DFT results

Q: What does r2SCAN give for orthorhombic In$_{2}$BAs$_{2}$Sb (space group No. 44)?
A: The formation energy from the elements is -0.1 eV per atom.

Task: estimate the r2SCAN result for tetragonal Nb$_{6}$Mn$_{4}$AgPd (space group No. 139).
Answer: formation energy from the elements 0.1 eV per atom

Task: estimate the r2SCAN result for FeAl2 (space group Fmmm) (remark: doubtful).
Answer: formation energy from the elements -0.2 eV per atom
As measured, FeAl2 (P-1) has a formation enthalpy of -18.9 kcal/mol (298 K).

Q: What does HSE06 give for monoclinic Sn$_{2}$TeS$_{2}$ (space group No. 12) (remark: doubtful: it includes the strain energy of another functional's geometry)?
A: The formation energy from the elements is -0.2 eV per atom.